Q: What does r²SCAN+rVV10 give for the (10-10) surface of trigonal Bi2Mn2Ba [P-3m1]?
A: The E_surf is 0.67 J/m2.

Q: What does HSE give for tetragonal In2CdGeN4 [I-42m]?
A: The computed minimum direct band gap is 1.19 eV, the crystallographic density Dx is 6.87 g/cc and the energy above the convex hull of competing phases is 82 meV per atom.

Q: What does r²SCAN give for the (001) surface of tetragonal Hg2AuTi [P4/nmm]?
A: The work function Φ is 4.22 eV.

Q: What does r²SCAN give for tetragonal Ta14O17 [I4/mmm]?
A: The volume per atom is 13.8 Å³/atom.

Task: estimate the r²SCAN result for monoclinic Ge5SiAs4 [C2/m].
Answer: crystallographic density Dx 3.77 g/cc, energy above the convex hull of competing phases 34 meV per atom and cohesive energy 3.58 eV atom⁻¹

Q: What does r²SCAN give for a He interstitial defect in monoclinic Ti8ScN11 [C2/m]?
A: The binding energy for single-He insertion is -0.79 eV, the change in cell volume induced by one extra helium atom is 4.0 Å^3 and the M_tot(host cell + one He atom) − M_tot(host cell) is 0.00 μB.

Task: estimate the HSE result for half-Heusler ScPtSb [F-43m].
Answer: computed minimum direct band gap 1.31 eV and computed electronic band gap Eg with SOC included 0.78 eV

Task: estimate the r²SCAN+rVV10 result for MoZnGa2Al12Sb16 [I-42m].
Answer: formation energy per atom -0.13 eV atom⁻¹

Q: What does r²SCAN give for tetragonal HgTa3Ti [P4/nmm]?
A: The volume per atom is 18.3 Å³/atom.

Task: estimate the HSE result for tetragonal NbTaNaKO6 [P42mc].
Answer: computed Eg 3.29 eV

Q: What does r²SCAN give for tetragonal Hf5Ca3C5O3 [P4/mmm]?
A: The net spin moment is 0.00 μB/atom.

Task: estimate the r²SCAN result for the (11-22) surface of La5Si3 [P63/mcm].
Answer: E_surf 0.86 J/m2

Q: What does r²SCAN give for monoclinic Sr2O4H2 [C2/m]?
A: The volume per atom is 13.8 Å³/atom.

Q: What does r²SCAN give for monoclinic BeRb2SiS4 [C2/c]?
A: The computed Eg is 3.01 eV.

Q: What does HSE06 with spin-orbit coupling give for Y2Bi4O8Te [P42/mcm]?
A: The computed Eg is 0.91 eV.

Task: estimate the r²SCAN result for TlRh3O6 [Cmcm].
Answer: crystallographic density Dx 6.56 g/cc, energy above the convex hull of competing phases 56 meV per atom, cohesive energy 4.42 eV atom⁻¹ and total density of states (TDOS) at EF 0.70 per eV per atom

Task: estimate the r²SCAN result for the (10-13) surface of hexagonal WZnN2 [P63mc] (remark: may be polar).
Answer: E_surf 2.21 J/m2

Task: estimate the r²SCAN result for trigonal Fe13Y8Ba2 [P-3m1].
Answer: net spin moment 1.04 μB/atom

Q: What does r²SCAN+rVV10, against HSE06's band edges give for Ge on As's site in CdAsSe2Br [C2/m]?
A: The donor transition level below the conduction band minimum is 1.07 eV, the acceptor level above the VBM is 0.40 eV and the deepest defect transition level, from the nearer of the VBM and CBM is 0.40 eV.

Task: estimate the r²SCAN result for hexagonal SnPtNd [P-62m].
Answer: K0 110 GPa

Task: estimate the r²SCAN+rVV10 result for rhombohedral Ga3AsO6 [R3m].
Answer: K0 127 GPa

Q: What does r²SCAN give for the (01-18) surface of SrCa2CdO4 [R-3m]?
A: The E_surf is 0.69 J/m2.

Task: estimate the r²SCAN result for the (111) surface of cubic BeCo2W [Fm-3m].
Answer: work function Φ 5.00 eV

Task: estimate the r²SCAN+rVV10 result for rhombohedral In2Ge2TeSe [R3m].
Answer: volume per atom 29.2 Å³/atom